Simulation summary

magnetoplumbite-type strontium hexagallate by r²SCAN + SOC => r2SCAN gap with the coupling 2.90 eV
PbSeO3 (space group P21/c) by r²SCAN + SOC => r2SCAN gap with the coupling 3.42 eV [experiment: PbSeO3 (P21/m): band gap 3.17 eV]
C12H20MgN2 (space group P-1) by r²SCAN + SOC => r2SCAN gap with the coupling 1.74 eV
C12H13ClN2O3 (space group P2_1) by r²SCAN + SOC => r2SCAN gap with the coupling 3.49 eV